DFT results

## cristobalite-like GeSe2 (space group I-42d), Cl on Se's site
r2SCAN+rVV10 with HSE06 band edges results
remark: a charge may not be stable; such peaks were too low in GaN; this method missed its lab check on levels
emission peak energy for radiative hole capture in charge state 0: 0.50 eV

## cubic STO, chromium replacing titanium
r2SCAN with HSE06 band edges results
remark: such peaks were too low in GaN; this method missed its lab check on levels
emission peak energy for radiative electron capture in charge state 0: 0.96 eV

## h-boron nitride, silver interstitial
r2SCAN+rVV10 with HSE06 band edges results
remark: a lower state may be missing; such peaks were too low in GaN
emission peak energy for radiative hole capture in charge state 0: 3.30 eV

## macedonite (PTO), iron replacing titanium
r2SCAN with HSE06 band edges results
remark: such peaks were too low in GaN; this method missed its lab check on levels
emission peak energy for radiative hole capture in charge state -2: 2.03 eV

## FeSi-type RuSi (space group P213), interstitial Cr
r2SCAN with HSE06 band edges results
remark: an unsure finite-size correction; a lower state may be missing; such peaks were too low in GaN; this method missed its lab check on levels
emission peak energy for radiative electron capture in charge state +3: 0.36 eV

## 2H-MoTe2 (space group P63/mmc), Si on Mo's site
r2SCAN+rVV10 with HSE06 band edges results
remark: such peaks were too low in GaN
emission peak energy for radiative hole capture in charge state -1: 0.59 eV

## ordered In0.125Al0.875N (space group Cm, No. 8), nickel replacing aluminum, ordered compound, not a random alloy, Wyckoff site 2a, 4 × N at d_avg = 1.91 Å
r2SCAN with HSE06 band edges results
remark: such peaks were too low in GaN; this method missed its lab check on levels
emission peak energy for radiative hole capture in charge state -1: 1.82 eV

## B4C (space group Cm), interstitial W
r2SCAN with HSE06 band edges results
remark: a lower state may be missing; a charge may not be stable; such peaks were too low in GaN
emission peak energy for radiative electron capture in charge state +1: 2.00 eV